Simulation summary

With PBEsol+DMFT, we obtain for BaRh2GaAs (space group I4mm) (-0.5% biaxial strain in the (100) plane) a largest persistent d-electron local moment in the paramagnet of 0.032 μB, a largest equal-time local magnetic moment of any d shell of 1.172 μB and a quasi-particle mass in units of the bare band mass of 1.067.
With DFT (PBEsol), we obtain for Ba4AsBr2Cl3 (space group Imm2) an average electronic part of the relative permittivity of 4.036 and a mean long-wavelength refractive index of 2.009.